First-principles data

Q: What does r²SCAN give for monoclinic Cu₂ZnSiTe₂S₂ (C2)?
A: The bulk modulus is 69 GPa.

Task: estimate the r²SCAN result for tetragonal CaRhGe (P4/nmm).
Answer: bulk modulus 75 GPa

Q: What does r²SCAN give for orthorhombic ZrRhPdAu (Pmmm)?
A: The bulk modulus is 197 GPa.

Task: estimate the r²SCAN result for orthorhombic VNiGe (Pnma).
Answer: bulk modulus 156 GPa

Q: What does r²SCAN give for hexagonal Sc₅Ni₉Si₇ (P6̄)?
A: The bulk modulus is 154 GPa.

Task: estimate the r²SCAN result for PrCoIn5 (P4/mmm).
Answer: bulk modulus 68 GPa

Q: What does r²SCAN give for tetragonal MoMn₂GaN (P4/mmm)?
A: The bulk modulus is 161 GPa.

Task: estimate the r²SCAN result for BiSc2MoO8 (Cmmm).
Answer: bulk modulus 171 GPa

Task: estimate the r²SCAN result for monoclinic MgNb₂Co₃Sb₃ (Cc).
Answer: bulk modulus 146 GPa

Q: What does r²SCAN give for BaPd3In (Imma)?
A: The bulk modulus is 65 GPa.

Task: estimate the r²SCAN result for L10 CoNi.
Answer: bulk modulus 224 GPa

Task: estimate the r²SCAN result for rhombohedral MgRhF₆ (R3̄).
Answer: bulk modulus 34 GPa

Task: estimate the r²SCAN result for monoclinic Pd₂Te₂Se (P2₁/m).
Answer: bulk modulus 67 GPa

Task: estimate the r²SCAN result for cubic Mg₆TiO₈ (Fm3̄m).
Answer: bulk modulus 148 GPa

Q: What does r²SCAN+U give for monoclinic Mn₁₃Al₄Sb₂Si₂O₂₈ (C2/m)?
A: The bulk modulus is 143 GPa.

Q: What does r²SCAN give for tetragonal Ba₂RhPtGa (P4/nmm)?
A: The bulk modulus is 41 GPa.